HSEsol predicts that ZnAuSCl (space group Pmc2₁, No. 26) has a calculated E_g (direct) of 3.19 eV, a calculated E_g (with SOC) of 3.02 eV, a D_calc of 5.60 g/cm^3 and a signed distance to the hull of all other phases (positive above) of 39 meV per atom.